Computed values

compound & symmetry & functional & result \\
\hline
CuNi$_2$Gd$_2$ & Immm & DFT-r2SCAN & average Bader charge of Gd 1.29 e; average Bader charge of Ni -0.96 e; average Bader charge of Cu -0.65 e \\
wurtzite-stannite Cu2HgGeS4 & Pmn21 & DFT-r2SCAN & stiffness matrix element C$_{11}$ 117 GPa; stiffness matrix element C$_{12}$ 59.1 GPa; stiffness matrix element C$_{13}$ 48.7 GPa; stiffness matrix element C$_{22}$ 111 GPa; stiffness matrix element C$_{23}$ 45.8 GPa; stiffness matrix element C$_{33}$ 146 GPa \\
ZnNi$_4$Fe$_3$ & Pmmm & DFT-r2SCAN & absorptive part of the interband relative permittivity at 3 eV 15; absorptive part of the interband relative permittivity at 5 eV 5.5 \\
AlNi$_2$Ho$_2$ & Immm & DFT-r2SCAN & DOS(E$_F$) 0.55 per eV per atom \\